Computed values

Calculations on ZrMo2B4 in Immm with mBEEF yield an electronic DOS in a window of about ±0.2 eV centered on the Fermi energy of 0.347 states/eV per atom.
Calculations on the (112̄0) surface of PtPd₂Au in C2/m (film 6.9 angstroms in thickness) with DFT-r2SCAN yield a surface energy per unit area of 1.67 J/m^2.